First-principles data

Task: estimate the transition-state theory with Eckart tunneling on ωB97M-V//ωB97X-D3(BJ) result for TaBr5 + GeH4 → TaHBr4 + GeH3Br (gas-phase ligand exchange) (remark: not checked against measurements).
Answer: log10 of the reaction probability per collision (100 °C, high-pressure limit) -15.2, log10 of the reaction probability per collision (200 °C, high-pressure limit) -12.8, log10 of the reaction probability per collision (300 °C, high-pressure limit) -11.3 and log10 of the reaction probability per collision (400 °C, high-pressure limit) -10.1

Task: estimate the transition-state theory with Eckart tunneling on ωB97M-V//ωB97X-D3(BJ) result for the gas-phase proton-transfer reaction BCl2OH + H2O → BCl(OH)2 + HCl (remark: this method missed its lab check on rates).
Answer: log10 of the reaction probability per collision (100 °C, high-pressure limit) -10.7, log10 of the reaction probability per collision (200 °C, high-pressure limit) -9.4, log10 of the reaction probability per collision (300 °C, high-pressure limit) -8.5 and log10 of the reaction probability per collision (400 °C, high-pressure limit) -7.9

Q: What does transition-state theory with Eckart tunneling on ωB97M-V//ωB97X-D3(BJ) give for the gas-phase protolysis Ru(CH3)Cp(CO)2 + CH3OH → Ru(CH3O)(CH3)(CO)2 + CpH (remark: this method missed its lab check on rates)?
A: The log10 of the reaction probability per collision (100 °C, high-pressure limit) is -25.1, the log10 of the reaction probability per collision (200 °C, high-pressure limit) is -20.7, the log10 of the reaction probability per collision (300 °C, high-pressure limit) is -17.9 and the log10 of the reaction probability per collision (400 °C, high-pressure limit) is -16.0.

Q: What does transition-state theory with Eckart tunneling on ωB97M-V//ωB97X-D3(BJ) give for GaH2F + SiH4 → GaH3 + SiH3F (gas-phase ligand exchange) (remark: not checked against measurements)?
A: The log10 of the reaction probability per collision (100 °C, high-pressure limit) is -7.0, the log10 of the reaction probability per collision (200 °C, high-pressure limit) is -6.3, the log10 of the reaction probability per collision (300 °C, high-pressure limit) is -5.8 and the log10 of the reaction probability per collision (400 °C, high-pressure limit) is -5.4.

Q: What does transition-state theory with Eckart tunneling on ωB97M-V//ωB97X-D3(BJ) give for the gas-phase proton-transfer reaction HfF3I + HI → HfF2I2 + HF (remark: this method missed its lab check on rates)?
A: The log10 of the reaction probability per collision (100 °C, high-pressure limit) is -9.0, the log10 of the reaction probability per collision (200 °C, high-pressure limit) is -7.9, the log10 of the reaction probability per collision (300 °C, high-pressure limit) is -7.1 and the log10 of the reaction probability per collision (400 °C, high-pressure limit) is -6.6.

Q: What does transition-state theory with Eckart tunneling on ωB97M-V//ωB97X-D3(BJ) give for the gas-phase abstraction Ir(EtCp)(CO)2 + H → Ir(cyclo[C(CH2CH2)CHCHCHCH])(CO)2 + H2 (remark: not checked against measurements)?
A: The log10 of the reaction probability per collision (100 °C, high-pressure limit) is -7.5, the log10 of the reaction probability per collision (200 °C, high-pressure limit) is -6.5, the log10 of the reaction probability per collision (300 °C, high-pressure limit) is -5.8 and the log10 of the reaction probability per collision (400 °C, high-pressure limit) is -5.3.

Task: estimate the transition-state theory with Eckart tunneling on ωB97M-V//ωB97X-D3(BJ) result for the gas-phase abstraction Al(CH3)2Cl + O → Al(CH2)(CH3)Cl + OH (remark: in ωB97M-V at 300 °C it's limited by collisions, so only an upper bound; overstated, as the saddle lies below the reactants; the pair may be trapped as a complex).
Answer: log10 of the reaction probability per collision (100 °C, high-pressure limit) 0.0, log10 of the reaction probability per collision (200 °C, high-pressure limit) 0.0, log10 of the reaction probability per collision (300 °C, high-pressure limit) 0.0 and log10 of the reaction probability per collision (400 °C, high-pressure limit) 0.0

Q: What does transition-state theory with Eckart tunneling on ωB97M-V//ωB97X-D3(BJ) give for the gas-phase ligand exchange TaH3Cp2 + SiH3N(CH3)2 → TaH2(N(CH3)2)Cp2 + SiH4 (remark: not checked against measurements)?
A: The log10 of the reaction probability per collision (100 °C, high-pressure limit) is -26.1, the log10 of the reaction probability per collision (200 °C, high-pressure limit) is -22.2, the log10 of the reaction probability per collision (300 °C, high-pressure limit) is -19.5 and the log10 of the reaction probability per collision (400 °C, high-pressure limit) is -17.7.

Q: What does transition-state theory with Eckart tunneling on ωB97M-V//ωB97X-D3(BJ) give for the gas-phase abstraction Ti(CH3CH(CH3)O)4 + CH3 → Ti(CH3CH(CH2)O)(CH3CH(CH3)O)3 + CH4 (remark: not checked against measurements)?
A: The log10 of the reaction probability per collision (100 °C, high-pressure limit) is -10.8, the log10 of the reaction probability per collision (200 °C, high-pressure limit) is -9.7, the log10 of the reaction probability per collision (300 °C, high-pressure limit) is -8.9 and the log10 of the reaction probability per collision (400 °C, high-pressure limit) is -8.2.

Q: What does transition-state theory with Eckart tunneling on ωB97M-V//ωB97X-D3(BJ) (ωB97X-V for some structures) give for the gas-phase oxidative addition Ru(C6H6) + HF → RuH(C6H6)F (remark: this method missed its lab check on rates; needs a change of spin, so may be far slower; may be far slower at low pressure; a path in another spin may be far faster)?
A: The log10 of the reaction probability per collision (100 °C, triplet path, high-pressure limit) is -6.7, the log10 of the reaction probability per collision (200 °C, triplet path, high-pressure limit) is -5.7, the log10 of the reaction probability per collision (300 °C, triplet path, high-pressure limit) is -5.0 and the log10 of the reaction probability per collision (400 °C, triplet path, high-pressure limit) is -4.5.

Task: estimate the transition-state theory with Eckart tunneling on ωB97M-V//ωB97X-D3(BJ) result for the gas-phase reaction CpRh(C2H4)2 + HBr → Rh(C2H4)2Br + C5H6 (remark: this method missed its lab check on rates).
Answer: log10 of the reaction probability per collision (100 °C, high-pressure limit) -16.2, log10 of the reaction probability per collision (200 °C, high-pressure limit) -13.7, log10 of the reaction probability per collision (300 °C, high-pressure limit) -12.1 and log10 of the reaction probability per collision (400 °C, high-pressure limit) -10.9

Task: estimate the transition-state theory with Eckart tunneling on ωB97M-V//ωB97X-D3(BJ) result for the gas-phase oxidative addition Rh(hfac)(CO) + CH4 → RhH(hfac)(CH3)(CO) (hfac: hexafluoroacetylacetonate) (remark: this method missed its lab check on rates; overstated, as the saddle lies below the reactants; may be far slower at low pressure).
Answer: log10 of the reaction probability per collision (100 °C, high-pressure limit) -1.2, log10 of the reaction probability per collision (200 °C, high-pressure limit) -1.7, log10 of the reaction probability per collision (300 °C, high-pressure limit) -2.1 and log10 of the reaction probability per collision (400 °C, high-pressure limit) -2.3

Task: estimate the transition-state theory with Eckart tunneling on ωB97M-V//ωB97X-D3(BJ) result for the gas-phase proton-transfer reaction SiF(NH2)3 + NH3 → Si(NH2)4 + HF (remark: this method missed its lab check on rates; part of the path wasn't followed, so the barrier may be higher).
Answer: log10 of the reaction probability per collision (100 °C, high-pressure limit) -18.9, log10 of the reaction probability per collision (200 °C, high-pressure limit) -16.0, log10 of the reaction probability per collision (300 °C, high-pressure limit) -14.1 and log10 of the reaction probability per collision (400 °C, high-pressure limit) -12.8

Task: estimate the transition-state theory with Eckart tunneling on ωB97M-V//ωB97X-D3(BJ) result for the gas-phase reaction CoCp(CO)2 + SiF(OSiH3)3 → CoF(CO)2 + Si(OSiH3)3(cyclo[CHCHCHCHCH]) (second reactant: a molecular model of a fluoride; surface modeled: silica) (remark: not checked against measurements; another of the model's groups binds in the highest saddle, which may lie too low; needs a change of spin, so may be far slower; another path, which needs no crossing of spins, may set the rate).
Answer: log10 of the reaction probability per collision (100 °C, triplet path, high-pressure limit) -27.3, log10 of the reaction probability per collision (200 °C, triplet path, high-pressure limit) -22.3, log10 of the reaction probability per collision (300 °C, triplet path, high-pressure limit) -19.5 and log10 of the reaction probability per collision (400 °C, triplet path, high-pressure limit) -17.6

Q: What does transition-state theory with Eckart tunneling on ωB97M-V//ωB97X-D3(BJ) give for the gas-phase protolysis Mo(N(CH3)2)4 + (CH3)2NNH2 → Mo(CH3N(CH3)NH)(N(CH3)2)3 + HN(CH3)2 (remark: this method missed its lab check on rates; part of the path wasn't followed, so the barrier may be higher)?
A: The log10 of the reaction probability per collision (100 °C, high-pressure limit) is -14.9, the log10 of the reaction probability per collision (200 °C, high-pressure limit) is -13.2, the log10 of the reaction probability per collision (300 °C, high-pressure limit) is -12.1 and the log10 of the reaction probability per collision (400 °C, high-pressure limit) is -11.2.

Task: estimate the transition-state theory with Eckart tunneling on ωB97M-V//ωB97X-D3(BJ) result for the gas-phase reaction NiCl2 + CH3C(O)OH → Ni(CH3C(O)O)Cl + HCl (remark: this method missed its lab check on rates; overstated, as the saddle lies below the reactants).
Answer: log10 of the reaction probability per collision (100 °C, high-pressure limit) -0.2, log10 of the reaction probability per collision (200 °C, high-pressure limit) -0.8, log10 of the reaction probability per collision (300 °C, high-pressure limit) -1.3 and log10 of the reaction probability per collision (400 °C, high-pressure limit) -1.7

Q: What does transition-state theory with Eckart tunneling on ωB97M-V//ωB97X-D3(BJ) give for the gas-phase silylation Ni(CH2CHCH2)Cp + Si2Cl6 → Ni(SiCl3)Cp + SiCl3CH2CHCH2 (remark: not checked against measurements; needs a change of spin, so may be far slower; another path, which needs no crossing of spins, may set the rate; a far lower saddle may exist)?
A: The log10 of the reaction probability per collision (100 °C, triplet path, high-pressure limit) is -16.8, the log10 of the reaction probability per collision (200 °C, triplet path, high-pressure limit) is -14.4, the log10 of the reaction probability per collision (300 °C, triplet path, high-pressure limit) is -12.8 and the log10 of the reaction probability per collision (400 °C, triplet path, high-pressure limit) is -11.7.

Q: What does transition-state theory with Eckart tunneling on ωB97M-V//ωB97X-D3(BJ) give for the gas-phase abstraction step Cu(iPr-AMD) + CH3 → Cu(CH3CH(CH3)NC(CH3)NC(CH3)CH3) + CH4 (iPr-amd: N,N'-diisopropylacetamidinate) (remark: not checked against measurements; overstated, as the saddle lies below the reactants)?
A: The log10 of the reaction probability per collision (100 °C, high-pressure limit) is -0.8, the log10 of the reaction probability per collision (200 °C, high-pressure limit) is -1.4, the log10 of the reaction probability per collision (300 °C, high-pressure limit) is -1.9 and the log10 of the reaction probability per collision (400 °C, high-pressure limit) is -2.1.

Task: estimate the transition-state theory with Eckart tunneling on ωB97M-V//ωB97X-D3(BJ) result for the reaction MoH2(C5H5)2 + SiCl4 → MoHCl(C5H5)2 + SiHCl3 in the gas phase (remark: not checked against measurements).
Answer: log10 of the reaction probability per collision (100 °C, high-pressure limit) -24.7, log10 of the reaction probability per collision (200 °C, high-pressure limit) -20.7, log10 of the reaction probability per collision (300 °C, high-pressure limit) -18.1 and log10 of the reaction probability per collision (400 °C, high-pressure limit) -16.2

Task: estimate the transition-state theory with Eckart tunneling on ωB97M-V//ωB97X-D3(BJ) result for the gas-phase silylation Rh(CH2CHCH2)3 + Si2Cl6 → Rh(CH2CHCH2)2(SiCl3) + SiCl3CH2CHCH2 (remark: not checked against measurements; part of the path wasn't followed, so the barrier may be higher).
Answer: log10 of the reaction probability per collision (100 °C, high-pressure limit) -22.0, log10 of the reaction probability per collision (200 °C, high-pressure limit) -18.8, log10 of the reaction probability per collision (300 °C, high-pressure limit) -16.7 and log10 of the reaction probability per collision (400 °C, high-pressure limit) -15.2

Task: estimate the transition-state theory with Eckart tunneling on ωB97M-V//ωB97X-D3(BJ) result for SiCl(CH3)3 + GeH4 → SiH(CH3)3 + GeH3Cl (gas-phase ligand exchange) (remark: not checked against measurements).
Answer: log10 of the reaction probability per collision (100 °C, high-pressure limit) -33.3, log10 of the reaction probability per collision (200 °C, high-pressure limit) -27.0, log10 of the reaction probability per collision (300 °C, high-pressure limit) -22.9 and log10 of the reaction probability per collision (400 °C, high-pressure limit) -20.0

Task: estimate the transition-state theory with Eckart tunneling on ωB97M-V//ωB97X-D3(BJ) result for the gas-phase protolysis Ta(NH2)Br4 + NH3 → Ta(NH2)2Br3 + HBr (remark: this method missed its lab check on rates).
Answer: log10 of the reaction probability per collision (100 °C, high-pressure limit) -9.0, log10 of the reaction probability per collision (200 °C, high-pressure limit) -8.0, log10 of the reaction probability per collision (300 °C, high-pressure limit) -7.4 and log10 of the reaction probability per collision (400 °C, high-pressure limit) -7.0

Task: estimate the transition-state theory with Eckart tunneling on ωB97M-V//ωB97X-D3(BJ) result for the gas-phase abstraction Co(tmeda)Cl2 + O → Co(CH3N(CH2)CH2CH2N(CH3)CH3)Cl2 + OH (tmeda: tetramethylethylenediamine) (remark: not checked against measurements; a far lower saddle may exist; overstated, as the saddle lies below the reactants; the pair may be trapped as a complex).
Answer: log10 of the reaction probability per collision (100 °C, quartet path, high-pressure limit) 0.0, log10 of the reaction probability per collision (200 °C, quartet path, high-pressure limit) -0.2, log10 of the reaction probability per collision (300 °C, quartet path, high-pressure limit) -0.6 and log10 of the reaction probability per collision (400 °C, quartet path, high-pressure limit) -1.1

Q: What does transition-state theory with Eckart tunneling on ωB97M-V//ωB97X-D3(BJ) give for the gas-phase insertion Sn(CH3)4 + SiCl2 → Sn(SiCl2CH3)(CH3)3 (remark: this method missed its lab check on rates; may be far slower at low pressure)?
A: The log10 of the reaction probability per collision (100 °C, high-pressure limit) is -13.1, the log10 of the reaction probability per collision (200 °C, high-pressure limit) is -11.5, the log10 of the reaction probability per collision (300 °C, high-pressure limit) is -10.4 and the log10 of the reaction probability per collision (400 °C, high-pressure limit) is -9.6.